Within DFT-r2SCAN, Y2MnRuSi2 (P-4m2) is found to have a formation energy of -0.77 eV/atom.

Within DFT-r2SCAN, Y₃RhAg₂In₃ (P6̄2m) is found to have a formation energy of -0.61 eV/atom.

Within r²SCAN+rVV10, Hg3SbBr3 (Pm) is found to have a formation energy of -0.35 eV/atom.

Sc6AsP3 (P21/m) was studied in DFT-r2SCAN, where its formation energy equals -1.32 eV/atom.

Ba₂Pt₄GeSb₃ (P4̄m2) was studied in DFT-r2SCAN, where its formation energy equals -0.87 eV/atom.

Within DFT-r2SCAN, Ag₄Zn (R3̄m) is found to have a formation energy of 0.00 eV/atom.

Within DFT-r2SCAN, Mg₆AuIn (P4/mmm) is found to have a formation energy of -0.22 eV/atom.

La4GeAsS2 (P2/m) was studied in r²SCAN+rVV10, where its formation energy equals -1.96 eV/atom.

LaPdGa₃ (Cmcm) was studied in DFT-r2SCAN, where its formation energy equals -0.82 eV/atom.

KFeRhS₃ (P2₁/m) was studied in DFT-r2SCAN, where its formation energy equals -0.85 eV/atom.

Within DFT-r2SCAN, Na₃H₂Cl (P3̄m1) is found to have a formation energy of -0.85 eV/atom.

Within DFT-r2SCAN, LaCuPH (P4/nmm) is found to have a formation energy of -0.97 eV/atom.

Within r²SCAN+U, BaCdPuO₅ (C2/c) is found to have a formation energy of -2.48 eV/atom.

Ba2GaSn3 (Pmm2) was studied in DFT-r2SCAN, where its formation energy equals -0.60 eV/atom.

FrRbHgF4 (I4mm) was studied in DFT-r2SCAN, where its formation energy equals -2.37 eV/atom.

ZnMn₁₁O₁₆ (C222) was studied in r²SCAN+U, where its formation energy equals -2.04 eV/atom.

perovskite-type GdRh₃B was studied in DFT-r2SCAN, where its formation energy equals -0.79 eV/atom.

Na3Mg2TaO6 (C2/m) was studied in DFT-r2SCAN, where its formation energy equals -2.67 eV/atom.

Zr₂Nb₄Ga₃C₃ (C2/c) was studied in DFT-r2SCAN, where its formation energy equals -0.71 eV/atom.

Within DFT-r2SCAN, CuAg2In4 (C2/m) is found to have a formation energy of -0.03 eV/atom.

Within r²SCAN+U, Ca2YMn3O9 (Pnma) is found to have a formation energy of -2.73 eV/atom.

Within DFT-r2SCAN, LaRhAl (Pnma) is found to have a formation energy of -0.86 eV/atom.

YRhAgAu (Pmmm) was studied in DFT-r2SCAN, where its formation energy equals -0.58 eV/atom.

Within DFT-r2SCAN, Sc₂FeZn₃ (R3̄m) is found to have a formation energy of -0.28 eV/atom.

Within r²SCAN+rVV10, Zr(SO4)2·4H2O (Fddd) is found to have a formation energy of -1.59 eV/atom. Experiment gives Zr(SO4)2·4H2O (Fddd) a formation enthalpy of -825.6 kcal/mol for Zr(SO4)2(H2O)4 (single crystal, 298.15 K).

Within DFT-r2SCAN, delafossite AuAlO₂ (R3̄m) is found to have a formation energy of -2.08 eV/atom.

GdAlCO (R3̄m) was studied in DFT-r2SCAN, where its formation energy equals -1.74 eV/atom.

Within r²SCAN+rVV10, C13H13BrN2O2 (P21) is found to have a formation energy of -0.13 eV/atom.

LaYMg₄ (F4̄3m) was studied in DFT-r2SCAN, where its formation energy equals -0.12 eV/atom.

CuHgMn₂O₆ (C2/m) was studied in r²SCAN+U, where its formation energy equals -1.33 eV/atom.

Within DFT-r2SCAN, YHfCoAs2 (P63mc) is found to have a formation energy of -1.18 eV/atom.

Within DFT-r2SCAN, SrBi₁₅Ti₁₂O₄₈ (P1) is found to have a formation energy of -2.33 eV/atom.